{"compound": "C11H12O5S", "space_group": "P-1", "method": "r2SCAN+rVV10", "valence-band separation Ev1 − Ev2 [eV]": 0.07}
{"compound": "C17H10N4O5", "space_group": "C2/c", "method": "r2SCAN+rVV10", "valence-band separation Ev1 − Ev2 [eV]": 0.00}
{"compound": "Cs3TeF", "space_group": "Pm-3m", "method": "r2SCAN+rVV10", "valence-band separation Ev1 − Ev2 [eV]": 0.00}
{"compound": "Pb2SCl2", "space_group": "P-3m1", "method": "r2SCAN+rVV10", "valence-band separation Ev1 − Ev2 [eV]": 1.06}
{"compound": "SrCaHf2O6", "space_group": "Pmc21", "method": "r2SCAN", "valence-band separation Ev1 − Ev2 [eV]": 0.00}
{"compound": "Cs3RbZn2Ge2", "space_group": "Pm", "method": "r2SCAN", "valence-band separation Ev1 − Ev2 [eV]": 0.84}
{"compound": "BaLaAgSe3", "space_group": "Pnma", "method": "r2SCAN+rVV10", "valence-band separation Ev1 − Ev2 [eV]": 0.12}
{"compound": "Rb2UHfO6", "space_group": "Fm-3m", "method": "r2SCAN", "valence-band separation Ev1 − Ev2 [eV]": 0.00}